1. gas-phase reaction AlCpI2 → AlCp + I2: ωB97M(2)//PBE0-D3(BJ) (remark: the same calculation in ωB97M-V missed its lab check on main-group barriers; the saddle lies below the separated products; the program warned about an electronic state; a bond opens before this saddle, over an unknown barrier) activation enthalpy at 298 K (one step) 285.8 kJ/mol
2. gas-phase reaction C6H5NH2 + Si(NH2)(OSiH3)3 → NH3 + Si(OSiH3)3(NHC6H5), second reactant: a molecular model of an amino group on oxide; surface modeled: silicon oxynitride: PBE0-D3(BJ)//ωB97X-D3(BJ) (remark: not checked against measurements) H(TS) − H(separated reactants) at 298 K on the singlet (S = 0) surface 96.7 kJ/mol
3. gas-phase reaction InMe2(NEt2) → InMe2(NHEt) + C2H4: ωB97M-V//PBE0-D3(BJ) (remark: not checked against measurements) enthalpy of activation at 298 K (one step) 259.1 kJ/mol, one-step activation free energy at 298 K and 1 bar 260 kJ/mol, one-step activation free energy at 500 K and 1 bar 259 kJ/mol, one-step activation free energy at 700 K and 1 bar 258 kJ/mol
4. exchange reaction SiCl4(g) + Zn(C2H5)2(g) → SiCl3CH2CH3(g) + Zn(C2H5)Cl(g): ωB97M-V//ωB97X-D3(BJ) (remark: not checked against measurements) H(TS) − H(separated reactants) at 298 K on the singlet (S = 0) surface 89.0 kJ/mol
5. gas-phase reaction WO2Br2 + H2 → WO2HBr + HBr: PBE0-D3(BJ) (remark: not checked against measurements) one-step barrier height in enthalpy at 298 K with respect to the free reactants 136.5 kJ/mol, entropy of the transition state relative to the separated reactants at 298 K and 1 bar, single step -108 J/(mol K)
6. gas-phase conversion of SiH2Cl2 to SiHCl2OCHO via protonolysis by HCOOH with release of H2: PW6B95-D3(BJ)//ωB97X-D3(BJ) (remark: the same calculation in ωB97M-V missed its lab check on activation energies) H(TS) − H(separated reactants) at 298 K on the singlet (S = 0) surface 86.3 kJ/mol
7. gas-phase conversion of SiF4 to SiF3OCHO via protonolysis by HCOOH with release of HF: PBE0-D3(BJ)//ωB97X-D3(BJ) (remark: the same calculation in ωB97M-V missed its lab check on activation energies; the saddle lies below the separated products) H(TS) − H(separated reactants) at 298 K on the singlet (S = 0) surface 40.9 kJ/mol
8. gas-phase reaction Ta(NMe2)5 → TaH(NMe2)4 + MeN=CH2: ωB97M(2)//PBE0-D3(BJ) (remark: not checked against measurements; the saddle lies below the separated products) enthalpy of activation at 298 K (one step) 152.0 kJ/mol
9. gas-phase reaction SiHMe3 + NH3 → SiMe3(NH2) + H2: ωB97M-V//PBE0-D3(BJ) (remark: not checked against measurements; the barrier from the reactants' complex may be much higher) one-step barrier height in enthalpy at 298 K with respect to the free reactants 172.9 kJ/mol, ΔG‡ (298 K, 1 bar), one step, relative to separated reactants 216 kJ/mol, ΔG‡ (500 K, 1 bar), one step, relative to separated reactants 246 kJ/mol, ΔG‡ (700 K, 1 bar), one step, relative to separated reactants 275 kJ/mol
10. the gas-phase reaction Al(CH3)3 + SiF(OSiH3)3 → Al(CH3)2F + Si(CH3)(OSiH3)3, second reactant: a molecular model of a fluoride; surface modeled: silica: ωB97M-V//ωB97X-D3(BJ) (remark: not checked against measurements) H(TS) − H(separated reactants) at 298 K on the singlet (S = 0) surface 37.2 kJ/mol
11. gas-phase oxidative addition MoCp2 + CH3OH → MoH(CH3O)Cp2: PW6B95-D3(BJ)//ωB97X-D3(BJ) (remark: the same calculation in ωB97M-V missed its lab check on activation energies) 298 K activation enthalpy for the triplet channel measured from the separated-reactant asymptote 123.2 kJ/mol
12. gas-phase reaction Mo(cyclo[CH2CHCHCHCHCHCH])(CO)2 + SiH3NHSiH3 → MoH(cyclo[CH2CHCHCHCHCHCH])(N(SiH3)2)(CO)2, second reactant: a molecular model of an imide bridge; surface modeled: silicon nitride: PW6B95-D3(BJ)//ωB97X-D3(BJ) (remark: not checked against measurements) H(TS) − H(separated reactants) at 298 K on the singlet (S = 0) surface -3.8 kJ/mol
13. gas-phase reaction SnMe3(NiPr2) → SnHMe3 + iPrN=CMe2: CCSD(T)//PBE0-D3(BJ) (remark: not checked against measurements) enthalpy of activation at 298 K (one step) 235.7 kJ/mol
14. the gas-phase protolysis GeH4 + CH3OH → GeH3OCH3 + H2: CCSD(T)//ωB97X-D3(BJ) (remark: the same calculation in ωB97M-V missed its lab check on activation energies; its basis overbinds saddles with such heavy atoms, so the barrier is probably too low) H(TS) − H(separated reactants) at 298 K on the singlet (S = 0) surface 181.8 kJ/mol
15. gas-phase abstraction from TaBr5 by CH3 to form TaBr4 and CH3Br: r2SCAN-D4//ωB97X-D3(BJ) (remark: the same calculation in ωB97M-V missed its lab check on activation energies; strong spin-orbit coupling is left out) enthalpy barrier at 298 K with respect to the free reactants on the doublet potential energy surface 11.1 kJ/mol
16. reaction of SiH2Cl2 with Si2Cl6 to form SiH2ClSiCl3 and SiCl4 in the gas phase: PW6B95-D3(BJ)//ωB97X-D3(BJ) (remark: not checked against measurements) H(TS) − H(separated reactants) at 298 K on the singlet (S = 0) surface 242.4 kJ/mol
17. gas-phase conversion of SiH3N(CH3)2 to SiH3OCHO via protonolysis by HCOOH with release of HN(CH3)2: ωB97M-V//ωB97X-D3(BJ) (remark: this method missed its lab check on activation energies) H(TS) − H(separated reactants) at 298 K on the singlet (S = 0) surface -29.5 kJ/mol
18. gas-phase reaction TaH(NMe2)4 → Ta(NMe2)3 + HNMe2: ωB97M(2)//PBE0-D3(BJ) (remark: not checked against measurements; the saddle lies below the separated products) enthalpy of activation at 298 K (one step) 208.1 kJ/mol
19. gas-phase reaction Ta(NEt2)5 + H2S → Ta(NEt2)4(SH) + HNEt2: ωB97M-V//PBE0-D3(BJ) (remark: not checked against measurements; the barrier from the reactants' complex may be much higher) one-step barrier height in enthalpy at 298 K with respect to the free reactants 36.4 kJ/mol, ΔG‡ (298 K, 1 bar), one step, relative to separated reactants 89 kJ/mol, ΔG‡ (500 K, 1 bar), one step, relative to separated reactants 125 kJ/mol, ΔG‡ (700 K, 1 bar), one step, relative to separated reactants 160 kJ/mol
20. gas-phase reaction SiMe2(NMe2)2 + H2O → SiMe(NMe2)2(OH) + CH4: ωB97M-V//PBE0-D3(BJ) (remark: not checked against measurements; the barrier from the reactants' complex may be much higher) one-step barrier height in enthalpy at 298 K with respect to the free reactants 186.0 kJ/mol, ΔG‡ (298 K, 1 bar), one step, relative to separated reactants 237 kJ/mol, ΔG‡ (500 K, 1 bar), one step, relative to separated reactants 272 kJ/mol, ΔG‡ (700 K, 1 bar), one step, relative to separated reactants 305 kJ/mol
21. gas-phase reaction In(NEtMe)3 + H2O → In(NEtMe)2(OH) + HNEtMe: ωB97M-V//PBE0-D3(BJ) (remark: not checked against measurements; the saddle lies below the separated products; the reactants first form a complex; the barrier from the reactants' complex may be much higher) one-step barrier height in enthalpy at 298 K with respect to the free reactants -50.6 kJ/mol, ΔG‡ (298 K, 1 bar), one step, relative to separated reactants -3 kJ/mol, ΔG‡ (500 K, 1 bar), one step, relative to separated reactants 31 kJ/mol, ΔG‡ (700 K, 1 bar), one step, relative to separated reactants 64 kJ/mol
22. gas-phase reaction Si(nPr)Cl3 + NH3 → SiCl3(NH2) + C3H8: r2SCAN-D4//PBE0-D3(BJ) (remark: not checked against measurements; the barrier from the reactants' complex may be much higher) one-step barrier height in enthalpy at 298 K with respect to the free reactants 191.2 kJ/mol
23. the gas-phase protolysis SiH3N(CH3)2 + CH3OH → SiH3OCH3 + HN(CH3)2: r2SCAN-D4//ωB97X-D3(BJ) (remark: the same calculation in ωB97M-V missed its lab check on activation energies) H(TS) − H(separated reactants) at 298 K on the singlet (S = 0) surface 38.7 kJ/mol
24. gas-phase reaction Si(CH3)2(N(CH3)2)2 + Si(O)(OSiH3)3 → Si(CH2)(CH3)(N(CH3)2)2 + Si(OH)(OSiH3)3, second reactant: a molecular model of a non-bridging oxygen, which is an Si-O radical; surface modeled: silica: PBE0-D3(BJ)//ωB97X-D3(BJ) (remark: not checked against measurements) enthalpy barrier at 298 K with respect to the free reactants on the doublet potential energy surface -41.2 kJ/mol
25. gas-phase reaction InMe2(dmp) + H2O → InMe(OH)(dmp) + CH4, dmp: 3-dimethylaminopropyl: r2SCAN-D4//PBE0-D3(BJ) (remark: not checked against measurements; the barrier from the reactants' complex may be much higher) one-step barrier height in enthalpy at 298 K with respect to the free reactants 44.4 kJ/mol
26. the gas-phase reaction Al(CH3)3 + SiH3OH → Al(OSiH3)(CH3)2 + CH4, second reactant: a molecular model of a lone silanol, in its smallest model; surface modeled: silica: ωB97M-V//ωB97X-D3(BJ) (remark: not checked against measurements) H(TS) − H(separated reactants) at 298 K on the singlet (S = 0) surface -24.3 kJ/mol
27. the gas-phase reaction BMe2(nPr) → BHMe2 + propene: r2SCAN-D4//ωB97M-V (remark: the same calculation in ωB97M-V missed its lab check; the saddle lies below the separated products) enthalpy of activation at 298 K (one step) 121.4 kJ/mol
28. reaction of BBr3 with SiH4 to form BBr2SiH3 and HBr in the gas phase: PBE0-D3(BJ)//ωB97X-D3(BJ) (remark: not checked against measurements) H(TS) − H(separated reactants) at 298 K on the singlet (S = 0) surface 125.7 kJ/mol
29. gas-phase reaction Ni(dmap)2 → NiH(dmap) + CH3N(CH3)CH2C(CH3)O, dmap: 1-dimethylamino-2-propoxide: ωB97M-V (remark: this method missed its lab check on main-group barriers; the saddle lies below the separated products; spin-contaminated; a ground state's spin is unsure; the products need a change of spin) activation enthalpy at 298 K (one step) 165.4 kJ/mol, entropy of activation at 298 K and 1 bar for a single step 11 J/(mol K)
30. vapor-phase HI addition to WOCl4 producing W(OH)Cl4I: PW6B95-D3(BJ)//ωB97X-D3(BJ) (remark: not checked against measurements) H(TS) − H(separated reactants) at 298 K on the singlet (S = 0) surface 88.5 kJ/mol
31. gas-phase reaction GeH3(NEt2) → GeH2 + HNEt2: r2SCAN-D4//PBE0-D3(BJ) (remark: not checked against measurements) enthalpy of activation at 298 K (one step) 192.7 kJ/mol
32. the gas-phase ligand exchange Si(CH3)3(N(CH3)2) + AlCl3 → SiCl(CH3)2(N(CH3)2) + Al(CH3)Cl2: ωB97M-V//ωB97X-D3(BJ) (remark: not checked against measurements) H(TS) − H(separated reactants) at 298 K on the singlet (S = 0) surface 51.8 kJ/mol